Calculated properties

Crystal & Space group & System & Functional & Result \\
\hline
Hf3Co2Ni2Si5 & Pmm2, no. 25 & - & DFT (r2SCAN) & DOS near E_F (about ±0.4 eV) 0.542 states/eV per atom \\
Ti7Cu3Al4 & P4mm, no. 99 & Sn atom occupying an Al lattice site (site 2 of 4), 25% Sn substitution & DFT (r2SCAN) & DOS near E_F (about ±0.4 eV) 0.942 states/eV per atom \\
Ti6ZnBi & P-6m2, no. 187 & - & rSCAN & DOS near E_F (about ±0.4 eV) 1.103 states/eV per atom \\
Mo2V2S5Se3 & Pm & - & DFT-PBEsol & DOS near E_F (about ±0.4 eV) 0.543 states/eV per atom \\
Ni5Cu3In4 & P3m1, no. 156 & Pb atom occupying an In lattice site (next to 3 Cu, 3 In and 8 Ni), 1-in-12 replacement & r2SCAN+SOC & DOS near E_F (about ±0.4 eV) 0.544 states/eV per atom \\
Sr3PdGa3 & P-1, no. 2 & - & vdW-DF3-opt2 & DOS near E_F (about ±0.4 eV) 0.742 states/eV per atom \\
TaPtCu4 & F-43m, no. 216 & Pd atom occupying a Cu lattice site, 1-in-16 replacement & SOGGA & DOS near E_F (about ±0.4 eV) 0.456 states/eV per atom \\
ScRhNiZn & F-43m, no. 216 & Pd atom occupying a Ni lattice site, 1-in-8 replacement & optPBE-vdW & DOS near E_F (about ±0.4 eV) 0.489 states/eV per atom \\
Hf5ScRu4Ga2 & I4/mmm & - & r2SCAN+SOC & DOS near E_F (about ±0.4 eV) 0.455 states/eV per atom; mixing enthalpy with respect to P4/mmm Sc3Ru2Ga and P4/mmm Hf3Ru2Ga -17.08 meV/atom \\
ZrNbCu2Si4 & P4mm & Sc substituting for Zr, 1 in 4 & hybrid DFT (HSE06) & DOS near E_F (about ±0.4 eV) 0.187 states/eV per atom \\
TiPd2 & I4/mmm & Cd substituting for Ti, 11.1% Cd & DFT-PBEsol & DOS near E_F (about ±0.4 eV) 0.629 states/eV per atom \\
Ti2Mo2SeTe7 & P3m1, no. 156 & P atom occupying a Te lattice site (site 2 of 7), 1-in-21 replacement & hybrid DFT (HSE06) & DOS near E_F (about ±0.4 eV) 0.177 states/eV per atom \\